Calculated properties

| formula | space group | case | functional | result |
|---|---|---|---|---|
| Ti2V4TaNbSi8 | Amm2 | -0.8% uniaxial strain along [100] | DFT (PBEsol) | longest Ta bond length in the first coordination shell 3.040 Å; average lateral strain 0.347 % |
| Ti2ZrBa3O9 | No. 123 | biaxial ε_∥ = -3%, (100) plane | SevenNet-0 (machine-learned potential) | energy relative to the unstrained structure 26.53 meV per atom; avg. in-plane stress (+ = tension) -10.77 GPa |